{"formula": "H2S on the AlN(0001) surface with 3/4 ML OH and 1/4 ML H2O on the top Al atoms", "case": "coverage 1.00 per nm², intact", "xc": "r2SCAN+rVV10", "remark": "the slab has an unscreened polarization field; the surface is metastable, as it has a lower form", "surface deformation energy [eV]": 0.10, "distortion energy of the adsorbate, E_dist,ads [eV]": 0.00, "interaction energy of the deformed adsorbate and surface [eV]": -0.41, "nonlocal dispersion contribution to the adsorption energy [eV]": -0.12, "ΔZPVE upon adsorption [eV]": 0.06, "highest adsorbate harmonic frequency [1/cm]": 2699}
{"formula": "amorphous InGaZnO4 quenched at 270 K/ps", "case": "Ga atom (bonded to 4 O; 3.66 Å from the defect) at an O vacancy (charge 0; the missing O was bonded to 1 In, 1 Ga and 2 Zn; nearest metals In at 1.6 Å, Zn at 1.8 Å, Ga at 2.3 Å, Zn at 2.8 Å and Ga at 3.4 Å)", "xc": "r²SCAN", "remark": "such values missed their lab check; a learned potential made the glass", "gallium-71 quadrupolar coupling C_Q [MHz]": 7.6, "EFG asymmetry parameter η": 0.88}
{"formula": "low quartz (silica)", "case": "point defect Bi_{Si}, net spin 0 μB at charge +1 and 1 μB at charge 0", "xc": "HISS + one-dimensional multiphonon theory with HSE06 coupling", "remark": "such values missed their lab check badly, and real capture can be far faster", "direct multiphonon hole capture cross-section at 300 K, charge state 0 [cm²]": 3.3e-18}
{"formula": "β-silicon nitride", "case": "O_{i}–H_{i} center, net spin 1 μB at charge -2 and 0 μB at charge -3, in a metastable form at charge -2", "xc": "r2SCAN + one-dimensional multiphonon theory with HSE06 coupling", "remark": "one charge is never the lowest (negative U); the pair isn't bound at some charges; the carrier changes its orbital on the way; the repulsion is overstated; such values missed their lab check badly, and real capture can be far faster", "direct multiphonon electron capture cross-section at 300 K, charge state -2 [cm²]": 4e-22}
{"formula": "HF attack in aqueous solution that breaks the Si–Si bond of SiHF-Si on a (100)-type edge of a ten-atom silicon cage passivated with hydrogen", "case": "3 further explicit waters, etchant at 1 mol/L, associative path", "xc": "ωB97M-V/C-PCM//B3LYP-D4", "remark": "this method missed its lab check; the change with temperature is unreliable; B3LYP-D4 and ωB97M-V disagree, so the saddle may be misplaced", "log10 of the pseudo-first-order Eyring rate constant per bond in s⁻¹ at 80 °C and 1 mol/L etchant": -2.7}
{"formula": "hexagonal Ru (ruthenium)", "sg": "P63/mmc", "case": "point defect Li_{Ru}", "xc": "r²SCAN", "relaxation volume in a 216-site supercell [Å³]": -1.2, "d_min(defect–Ru) [Å]": 2.65, "Q_Bader(Li), defect atom [e]": 0.83}
{"formula": "cluster of 4 silver atoms on a bare (10-10)-oriented wurtzite ZnO substrate", "case": "unreacted with the surface", "xc": "GGA-PBEsol", "remark": "the same calculation in r2SCAN+rVV10 missed its lab check", "energy of the heaped or upright form less the flat-lying form [eV]": 0.50}
{"formula": "STHs (O-O peroxide defect, q = +2) in a-In-Ga-O (In/Ga = 1/2)", "xc": "HSE", "remark": "a learned potential made the glass; not checked against measurements, and a related check on crystals missed", "standard deviation of the (+2/0) charge transition level across sites at the top of the valence band [eV]": 0.20, "VBM-referenced (+2/0) transition level standard deviation over sites at the upper edge of the valence band [eV]": 0.14}